Calculated properties

PBE+D3(BJ) run on Hg2SeTe (#156) finished: theoretical electronic band gap = 0.00 eV
r2SCAN meta-GGA run on LaYAl2O6 (#155), +1.2% [11-20] uniaxial strain (remark: doubtful: the cells may differ in a second way, such as a distortion that only some of them made, so their differences needn't come from the stated change) finished: d_min(Y–first shell) = 2.304 Å, maximum first-shell Y–neighbour separation r_max = 2.325 Å
LDA (VWN) run on Ta2TiVC4 (#10), biaxially strained by +2% in the (001) plane finished: average DOS within approximately ±0.2 eV of the Fermi level = 0.418 states/eV per atom
r2SCAN meta-GGA run on V3B4 (#71), under biaxial strain of +2% in the (010) plane, other dimensions fixed finished: mean distance to the closest neighbouring atom = 1.981 Å, d_min(B–first shell) = 1.758 Å, maximum first-shell B–neighbour separation r_max = 1.787 Å